GGA-PBEsol predicts that LiTaO2 [P6_3/mmc] (remark: without LO-TO splitting) has a top zone-centre optical mode of 682 cm^-1.